{"compound": "Al2 Si2 Zn1", "space_group": "#12", "method": "r²SCAN", "magnetic moment per atom [μB per atom]": 0.00}
{"compound": "Al1 Bi1 O3", "space_group": "#8", "method": "HSE06", "calculated minimum direct energy gap [eV]": 3.58}
{"compound": "Al2 Be1 N4 Si1", "space_group": "#31", "system": "(100) facet", "method": "r²SCAN", "γ_surf [J/m2]": 2.47}
{"compound": "Ba6 Cl1 F24 In4 N1 O1", "space_group": "#6", "method": "r²SCAN", "density [g/cm^3]": 5.38, "ΔE vs. competing phases [meV/atom]": 86, "atomization energy per atom [eV per atom]": 4.64}
{"compound": "Co1 Ga2 Te6 V1", "space_group": "#156", "method": "HSE06+D3", "calculated electronic band gap [eV]": 0.00}
{"compound": "Cr2 Ge1 Mn1", "space_group": "#119", "method": "r²SCAN", "density [g/cm^3]": 7.01, "ΔE vs. competing phases [meV/atom]": 41, "atomization energy per atom [eV per atom]": 3.56, "DOS at the Fermi level [per eV per atom]": 0.38}
{"compound": "GeTc2O6", "space_group": "Pbcn", "method": "HSE06", "volume per atom [Å³ per atom]": 10.2}
{"compound": "Cl1 P1 Si3", "space_group": "#29", "method": "r2SCAN+rVV10", "volume per atom [Å³ per atom]": 22.2}